Computed values

r2SCAN+rVV10 gives a free-standing brookite TiO2(100) slab with 5 cation layers (indexed on a 9.2 × 5.4 × 5.1 Å cell, bare) (remark: not checked against measurements) a surface stress along the 5.12 Å cell edge (tensile positive) of -3.74 N/m, a surface stress in the in-plane direction orthogonal to the 5.12 Å edge of the surface cell (positive values tensile) of -1.20 N/m and a surface shear stress magnitude along the 5.12 Å cell vector of 0.00 N/m.
r2SCAN+rVV10 predicts that a substrate-free HfO2 film 6 cation layers thick, cut parallel to the (001) plane of the tetragonal P42/nmc crystal (indexed on a 3.6 × 3.6 × 5.2 Å cell, at +1.5% biaxial strain, bare) (remark: not checked against measurements; it may have no barrier to the lower form; only metastable) has a surface stress along the 5.12 Å cell edge (tensile positive) of -2.79 N/m, a surface stress in the in-plane direction orthogonal to the 5.12 Å edge of the surface cell (positive values tensile) of -2.77 N/m and a surface shear stress magnitude along the 5.12 Å cell vector of 3.02 N/m.